RPBE predicts that TiTaAlC (titanium tantalum aluminum carbide) in P6̄m2 (remark: doubtful: it includes the strain energy of another functional's geometry) has a total energy with respect to the P3̄m1 configuration with 0% unlike-atom pairs of -33.80 meV/atom.